Formula  Case  Functional  Remark  Result
free pair of neutral calcium and lanthanum atoms  lowest-energy electronic solution found, vs. two non-interacting atoms  scalar-relativistic MP2  not checked against measurements  pair potential V(r) at r = 0.9 Å 267.0 eV; pair potential V(r) at r = 1 Å 181.8 eV; pair potential V(r) at r = 1.1 Å 121.7 eV; pair potential V(r) at r = 1.2 Å 83.48 eV; pair potential V(r) at r = 1.3 Å 58.27 eV; pair potential V(r) at r = 1.4 Å 41.43 eV
free pair of neutral iodine and mercury atoms  lowest-energy electronic solution found, vs. two non-interacting atoms  scalar-relativistic ωB97M-V  not checked against measurements  pair potential V(r) at r = 0.9 Å 572.9 eV; pair potential V(r) at r = 1 Å 363.7 eV; pair potential V(r) at r = 1.1 Å 232.4 eV; pair potential V(r) at r = 1.2 Å 149.9 eV; pair potential V(r) at r = 1.3 Å 97.67 eV; pair potential V(r) at r = 1.4 Å 64.21 eV
free pair of neutral strontium and iridium atoms  lowest-energy electronic solution found, vs. two non-interacting atoms  scalar-relativistic PBE0  not checked against measurements  pair potential V(r) at r = 0.35 Å 9901.2 eV; pair potential V(r) at r = 0.4 Å 6814.1 eV; pair potential V(r) at r = 0.45 Å 4792.1 eV; pair potential V(r) at r = 0.5 Å 3394.2 eV; pair potential V(r) at r = 0.6 Å 1802.4 eV; pair potential V(r) at r = 0.7 Å 1037.2 eV
an isolated pair of neutral Na and Y atoms  lowest electronic state found, relative to the separate atoms  scalar-relativistic PBE0  not checked against measurements  pair potential V(r) at r = 3 Å -0.176 eV
free pair of neutral boron and cadmium atoms  lowest-energy electronic solution found, vs. two non-interacting atoms  scalar-relativistic CCSD(T)  not checked against measurements  pair potential V(r) at r = 1.5 Å 5.487 eV; pair potential V(r) at r = 1.6 Å 3.505 eV; pair potential V(r) at r = 1.8 Å 1.219 eV; pair potential V(r) at r = 2 Å 0.329 eV; pair potential V(r) at r = 2.2 Å -0.057 eV
an isolated pair of neutral As and Ru atoms  lowest electronic state found, relative to the separate atoms  scalar-relativistic MP2  not checked against measurements; far from CCSD(T), as second order isn't enough  pair potential V(r) at r = 1.5 Å 10.74 eV; pair potential V(r) at r = 2 Å -3.916 eV
an isolated pair of neutral Sc and Xe atoms  lowest electronic state found, relative to the separate atoms  scalar-relativistic Hartree-Fock  not checked against measurements  pair potential V(r) at r = 0.6 Å 1082.8 eV; pair potential V(r) at r = 0.7 Å 652.3 eV; pair potential V(r) at r = 0.8 Å 422.8 eV; pair potential V(r) at r = 0.9 Å 288.2 eV; pair potential V(r) at r = 1 Å 199.8 eV; pair potential V(r) at r = 1.1 Å 137.5 eV
free pair of neutral chlorine and technetium atoms  lowest-energy electronic solution found, vs. two non-interacting atoms  scalar-relativistic CCSD(T)  not checked against measurements  pair potential V(r) at r = 0.3 Å 5221.2 eV; pair potential V(r) at r = 0.35 Å 3641.9 eV; pair potential V(r) at r = 0.4 Å 2550.2 eV; pair potential V(r) at r = 0.45 Å 1817.2 eV; pair potential V(r) at r = 0.5 Å 1334.5 eV; pair potential V(r) at r = 0.6 Å 770.3 eV
free pair of neutral chromium and osmium atoms  lowest-energy electronic solution found, vs. two non-interacting atoms  scalar-relativistic PBE0  not checked against measurements; lacks spin-orbit coupling, which matters here  pair potential V(r) at r = 1.6 Å 2.155 eV; pair potential V(r) at r = 1.8 Å -0.425 eV; pair potential V(r) at r = 2 Å -1.300 eV
free pair of neutral niobium and barium atoms  lowest-energy electronic solution found, vs. two non-interacting atoms  scalar-relativistic r²SCAN  not checked against measurements  pair potential V(r) at r = 2.4 Å -1.090 eV; pair potential V(r) at r = 2.6 Å -1.568 eV
an isolated pair of neutral Cl and Hg atoms  lowest electronic state found, relative to the separate atoms  scalar-relativistic Hartree-Fock  not checked against measurements  pair potential V(r) at r = 1.3 Å 43.48 eV; pair potential V(r) at r = 1.4 Å 28.69 eV; pair potential V(r) at r = 1.5 Å 18.64 eV; pair potential V(r) at r = 1.6 Å 11.81 eV; pair potential V(r) at r = 1.8 Å 4.121 eV; pair potential V(r) at r = 2 Å 0.818 eV
free pair of neutral titanium and silver atoms  lowest-energy electronic solution found, vs. two non-interacting atoms  scalar-relativistic Hartree-Fock  not checked against measurements  pair potential V(r) at r = 0.25 Å 10612.5 eV; pair potential V(r) at r = 0.3 Å 6958.0 eV; pair potential V(r) at r = 0.35 Å 4674.8 eV; pair potential V(r) at r = 0.4 Å 3273.3 eV; pair potential V(r) at r = 0.45 Å 2362.2 eV; pair potential V(r) at r = 0.5 Å 1749.7 eV
an isolated pair of neutral Ar and Cd atoms  lowest electronic state found, relative to the separate atoms  scalar-relativistic PBE0  not checked against measurements  pair potential V(r) at r = 1.3 Å 42.00 eV; pair potential V(r) at r = 1.4 Å 29.15 eV; pair potential V(r) at r = 1.5 Å 20.32 eV; pair potential V(r) at r = 1.6 Å 14.24 eV; pair potential V(r) at r = 1.8 Å 7.185 eV; pair potential V(r) at r = 2 Å 3.780 eV
free pair of neutral aluminum and copper atoms  lowest-energy electronic solution found, vs. two non-interacting atoms  scalar-relativistic CCSD(T)  not checked against measurements  pair potential V(r) at r = 0.5 Å 742.8 eV; pair potential V(r) at r = 0.6 Å 429.3 eV; pair potential V(r) at r = 0.7 Å 258.5 eV; pair potential V(r) at r = 0.8 Å 151.9 eV; pair potential V(r) at r = 0.9 Å 89.53 eV; pair potential V(r) at r = 1 Å 54.33 eV
free pair of neutral krypton and tellurium atoms  lowest-energy electronic solution found, vs. two non-interacting atoms  scalar-relativistic r²SCAN  not checked against measurements  pair potential V(r) at r = 3.5 Å 0.028 eV; pair potential V(r) at r = 3.75 Å -0.003 eV
free pair of neutral aluminum and manganese atoms  lowest-energy electronic solution found, vs. two non-interacting atoms  scalar-relativistic LDA  not checked against measurements  pair potential V(r) at r = 1 Å 57.97 eV; pair potential V(r) at r = 1.1 Å 35.86 eV; pair potential V(r) at r = 1.2 Å 22.75 eV; pair potential V(r) at r = 1.3 Å 14.34 eV; pair potential V(r) at r = 1.4 Å 8.887 eV; pair potential V(r) at r = 1.5 Å 5.289 eV